{"formula": "w-AlN", "case": "Ge_Al-B_Al associate, ground-state structure at each charge state q", "xc": "DD-r2SCAN", "remark": "its two charges lie on unlike sites or axes; not checked against measurements", "(1-/1+) transition level above the valence band [eV]": 5.10, "pressure coefficient of the (+1/-1) transition level relative to the valence band maximum [meV/GPa]": 40, "pressure coefficient of the energy separation from the (+1/-1) level up to the CBM [meV/GPa]": 3}
{"formula": "an adatom of Au on free-standing monolayer 2H-MoTe2", "xc": "r2SCAN+rVV10+SOC", "remark": "such values missed their lab check", "(0/1+) donor level above the valence band [eV]": 0.00, "(0/1+) donor level below the conduction band [eV]": 1.04, "CTL (+1/0) w.r.t. vacuum [eV]": -4.95, "(1-/0) acceptor level above the valence band [eV]": 0.89, "(1-/0) acceptor level below the conduction band [eV]": 0.14, "CTL (0/-1) w.r.t. vacuum [eV]": -4.05}
{"formula": "rhombohedral AlF₃", "case": "Fe_Al", "xc": "r2SCAN with HSE06 band edges", "remark": "less sure for a partly filled d or f shell; the carriers may be the host's own; a charge may not be stable; the host's gap may be too narrow; this method missed its lab check", "(1+/2+) double donor level above the valence band [eV]": 0.72, "(1+/2+) double donor level below the conduction band [eV]": 9.79, "(0/1+) donor level above the valence band [eV]": 1.59, "(0/1+) donor level below the conduction band [eV]": 8.92}
{"formula": "trigonal YOF", "case": "Ruᵢ", "xc": "G0W0@r2SCAN + r2SCAN relaxation energies", "remark": "a lower state may be missing; less sure for a partly filled d or f shell; the host's gap may be too narrow; not converged with the cell's size; not checked against measurements", "(1+/2+) double donor level above the valence band [eV]": 4.26}
{"formula": "cubic Y₂O₃", "case": "Pdᵢ", "xc": "HSE", "remark": "a lower state may be missing; less sure for a partly filled d or f shell; the host's gap may be too narrow; this method missed its lab check", "(0/1+) donor level above the valence band [eV]": 2.89, "(0/1+) donor level below the conduction band [eV]": 2.76, "(2-/0) transition level above the valence band [eV]": 4.87, "(2-/0) transition level below the conduction band [eV]": 0.78}
{"formula": "rutile SnO₂", "case": "Bᵢ", "xc": "HSE06 + a hydrogenic model with r2SCAN's band mass", "remark": "a lower state may be missing; the host's gap may be too narrow; this method missed its lab check", "(2+/3+) triple donor level above the valence band [eV]": 2.64, "(2+/3+) triple donor level below the conduction band [eV]": 0.22, "(1+/2+) double donor level above the valence band [eV]": 2.76, "(1+/2+) double donor level below the conduction band [eV]": 0.10, "(0/1+) donor level above the valence band [eV]": 2.84, "(0/1+) donor level below the conduction band [eV]": 0.03}
{"formula": "β-Si₃N₄", "case": "Auᵢ, spin state with total moment 1 μB for defect charge 0 and 0 μB for defect charge -1", "xc": "DD-r2SCAN", "(1-/0) acceptor level above the valence band [eV]": 4.11, "(1-/0) acceptor level below the conduction band [eV]": 2.84}
{"formula": "3C-SiC", "case": "O_C-C_Si associate, ground-state structure at each charge state q", "xc": "DD-r2SCAN", "remark": "not checked against measurements", "(1+/2+) double donor level above the valence band [eV]": 1.36, "pressure coefficient of the (+2/+1) transition level relative to the valence band maximum [meV/GPa]": 4, "pressure coefficient of the energy separation from the (+2/+1) level up to the CBM [meV/GPa]": -6}
{"formula": "wurtzite GaN", "case": "Mo_Ga, ground-state structure at each charge state q", "xc": "r²SCAN", "remark": "not checked against measurements", "(1+/2+) double donor level above the valence band [eV]": 0.81, "pressure coefficient of the (+2/+1) transition level relative to the valence band maximum [meV/GPa]": -6, "pressure coefficient of the energy separation from the (+2/+1) level up to the CBM [meV/GPa]": 41}
{"formula": "zinc-blende InP", "sg": "F-43m", "case": "Re on In's site", "xc": "DD-RSH-CAM", "remark": "spin-orbit coupling matters here, and is left out; less sure for a partly filled d or f shell; a charge may not be stable", "(1+/2+) double donor level above the valence band [eV]": 0.22, "(1+/2+) double donor level below the conduction band [eV]": 1.23}
{"formula": "rutile TiO₂", "case": "Cl_O", "xc": "r2SCAN with HSE06 band edges + a polaron self-interaction correction", "remark": "the host's gap is unsure; this method missed its lab check", "(0/1+) donor level above the valence band [eV]": 3.29, "(0/1+) donor level below the conduction band [eV]": 0.09}
{"formula": "monoclinic HfO₂", "sg": "P2₁/c", "case": "Hg_Hf, ground-state structure at each charge state q", "xc": "DD-r2SCAN", "remark": "not checked against measurements", "(2-/1-) double acceptor level above the valence band [eV]": 1.83, "pressure coefficient of the (-1/-2) transition level relative to the valence band maximum [meV/GPa]": 15, "pressure coefficient of the energy separation from the (-1/-2) level up to the CBM [meV/GPa]": -7}
{"formula": "β-Ga2O3", "sg": "C2/m", "case": "Ca on Ga's site, in its lowest form at each charge", "xc": "HSE", "remark": "not checked against measurements", "(1-/0) acceptor level above the valence band [eV]": 0.77, "pressure coefficient of the (0/-1) transition level relative to the valence band maximum [meV/GPa]": -4, "pressure coefficient of the energy separation from the (0/-1) level up to the CBM [meV/GPa]": 50}
{"formula": "zinc-blende GaP", "sg": "F4̄3m", "case": "Clᵢ", "xc": "DD-RSH-CAM", "remark": "a lower state may be missing; this method missed its lab check", "(1-/1+) transition level above the valence band [eV]": 1.64, "(1-/1+) transition level below the conduction band [eV]": 0.68}
{"formula": "sphalerite-type CdTe", "case": "Au_Cd", "experiment": "CdTe (F-43m): defect level above the valence band 263 meV (for Au, acceptor, Cd site, photoluminescence), defect level above the valence band 263 meV (for Au, acceptor, substitutional on Cd site, photoluminescence)", "xc": "DD-RSH-CAM", "remark": "spin-orbit coupling matters here, and is left out; less sure for a partly filled d or f shell; this method missed its lab check", "(1-/0) acceptor level above the valence band [eV]": 0.49, "(1-/0) acceptor level below the conduction band [eV]": 1.47}
{"formula": "substitutional N on the Te site in freestanding GaTe monolayer", "xc": "HSE", "remark": "such values missed their lab check", "(1-/0) acceptor level above the valence band [eV]": 0.81, "(1-/0) acceptor level below the conduction band [eV]": 1.36, "CTL (0/-1) w.r.t. vacuum [eV]": -4.92}